1. V(BF4)F (C2/c): r2SCAN+U density 2.83 g/cm³
2. HoAu2In (Fm-3m): DFT (r2SCAN) electrons per atom (filled shells, Ho 5d) 2.3, band centre from the Fermi level (filled shells, Ho 5d) -3.06 eV, electrons per atom (filled shells, Au 5d) 9.6, band centre from the Fermi level (filled shells, Au 5d) -4.91 eV, electrons per atom (filled shells, In 5s) 1.2, band centre from the Fermi level (filled shells, In 5s) -6.00 eV